Computed values

monoclinic AuCu<sub>3</sub>Sn<sub>4</sub> (P2/m, No. 10) | GGA-PBEsol | energy of formation -0.10 eV/atom
Ti2RuAl3 (I-4m2), +2.4% biaxial strain in the (001) plane, other dimensions held | PET-OMat-S (machine-learned potential) | energy relative to the unstrained cell 14.50 meV/atom | mean in-plane stress, positive in tension 6.018 GPa
cubic LaAlO3 (Pm-3m), +2% biaxial strain in the (001) plane, other dimensions held | optB86b-vdW | lowest optical phonon at the zone centre (negative if imaginary) 122.5 cm⁻¹
Sn2GeSi5 (Cm), -2% uniaxial strain along [100] | GGA-PBEsol | energy relative to the unstrained cell 3.118 meV/atom | uniaxial stress, positive in tension -2.078 GPa